- Cu(100) with a terrace Cl coverage of 1.0 nm⁻², etch step *CuCl + *Cl → CuCl2(g) (the Cu is an adatom, and takes Cl from the terrace), 1.01 nm² cell: r2SCAN+rVV10 interatomic Cu-Cl distance in the activated complex (bond made by the reaction) 2.65 Å, Cu–Cl separation at the saddle point (shortest of 3 bonds broken in the reaction) 2.42 Å, Cu–Cl separation at the saddle point (longest of 3 bonds broken in the reaction) 2.69 Å, lower bound on the imaginary frequency of the transition state 40 cm⁻¹